DFT-HSE06 run on PdIn [P63/mmc] finished: lowest optical-branch frequency at the BZ center (negative for an imaginary mode) = 119.8 cm⁻¹
DFT-r2SCAN run on Mg₂NbPd₃ [P4/mmm], (100) in-plane biaxial strain of -1% finished: lowest optical-branch frequency at the BZ center (negative for an imaginary mode) = 86.77 cm⁻¹
DFT-PBEsol run on CsKLi₂O₂ [Cm], cell parameters taken from CsKIn₂O₂ finished: lowest optical-branch frequency at the BZ center (negative for an imaginary mode) = 53.15 cm⁻¹
DFT (LDA) run on HfIrSn [F-43m] finished: lowest optical-branch frequency at the BZ center (negative for an imaginary mode) = 145.4 cm⁻¹
DFT-PBEsol run on Sc₃PdC [I4/mcm] finished: lowest optical-branch frequency at the BZ center (negative for an imaginary mode) = -34.25 cm⁻¹
DFT-r2SCAN run on LaSH [P6₃/mmc] finished: lowest optical-branch frequency at the BZ center (negative for an imaginary mode) = 95.23 cm⁻¹
HSE06+D3(BJ) run on InGaO3 [Cmc21] finished: lowest optical-branch frequency at the BZ center (negative for an imaginary mode) = 73.48 cm⁻¹
optB88-vdW run on B₂BrI₅ [Pm], pressure: 4 GPa finished: lowest optical-branch frequency at the BZ center (negative for an imaginary mode) = 49.92 cm⁻¹
HSE06+D3 run on Li2HfCl6 [R-3], -3% uniaxial strain along [11-20] finished: lowest optical-branch frequency at the BZ center (negative for an imaginary mode) = 87.01 cm⁻¹
PET-OMat-S (machine-learned potential) run on NaAuCdS₂ [P3m1] finished: lowest optical-branch frequency at the BZ center (negative for an imaginary mode) = 31.22 cm⁻¹
PET-OMat-S (machine-learned potential) run on Na₃AuTe₂ [R-3c] finished: lowest optical-branch frequency at the BZ center (negative for an imaginary mode) = 40.25 cm⁻¹
DFT-PBEsol run on HfZrO4 [Pc], -0.5% biaxial strain in the (001) plane finished: lowest optical-branch frequency at the BZ center (negative for an imaginary mode) = 128.6 cm⁻¹, mean clamped-ion dielectric constant = 5.333, directionally averaged long-wavelength refractive index = 2.309
DFT-r2SCAN run on magnesium selenide [R3m], +1.6% uniaxial deformation along [1-100], cell otherwise fixed finished: lowest optical-branch frequency at the BZ center (negative for an imaginary mode) = 53.83 cm⁻¹
PET-MAD-S 1.6 (machine-learned potential) run on Mo₂InC [R3m] finished: lowest optical-branch frequency at the BZ center (negative for an imaginary mode) = 84.02 cm⁻¹
SevenNet-l3i5+D3(BJ) (machine-learned potential) run on LaHfNbO₆ [P-31c] finished: lowest optical-branch frequency at the BZ center (negative for an imaginary mode) = 68.12 cm⁻¹
LDA+U run on 2H-YCuO2 [P63/mmc] finished: lowest optical-branch frequency at the BZ center (negative for an imaginary mode) = 34.51 cm⁻¹, mean clamped-ion dielectric constant = 4.371, directionally averaged long-wavelength refractive index = 2.091, birefringence (ne − no) = -0.052
DFT-PBEsol run on Mg₂LaTaO₆ [C2/m] finished: lowest optical-branch frequency at the BZ center (negative for an imaginary mode) = -118.1 cm⁻¹, mean clamped-ion dielectric constant = 4.234, directionally averaged long-wavelength refractive index = 2.058
DFT-r2SCAN run on HgZn₃S₃Te [R3m], uniaxially strained by -1.6% along [1-100] (remark: doubtful: the cells may differ in a second way, such as a distortion that only some of them made, so their differences needn't come from the stated change) finished: lowest optical-branch frequency at the BZ center (negative for an imaginary mode) = 15.96 cm⁻¹
HSE06+D3(BJ) run on ScAs₃Se₆ [R3m] finished: lowest optical-branch frequency at the BZ center (negative for an imaginary mode) = 17.68 cm⁻¹
DFT-PBEsol run on MnCu₄In [F-43m], uniaxially strained by +2% along [110] finished: lowest optical-branch frequency at the BZ center (negative for an imaginary mode) = 74.95 cm⁻¹
DFT-PBEsol run on La₂Zn₂PSbO₂ [P4mm] finished: lowest optical-branch frequency at the BZ center (negative for an imaginary mode) = 63.12 cm⁻¹
SevenNet-l3i5 (machine-learned potential) run on InAl4N2P3 [R3m] finished: lowest optical-branch frequency at the BZ center (negative for an imaginary mode) = 51.78 cm⁻¹
r²SCAN+D3(BJ) run on Sn3S2Se4 [P3m1], +0.5% uniaxial strain along [0001] finished: lowest optical-branch frequency at the BZ center (negative for an imaginary mode) = 18.95 cm⁻¹
AM05 run on indium nitride, uniaxially strained by -0.8% along [11-20] (remark: doubtful: the result may have an error that comes from the set-up or the analysis) finished: lowest optical-branch frequency at the BZ center (negative for an imaginary mode) = 82.09 cm⁻¹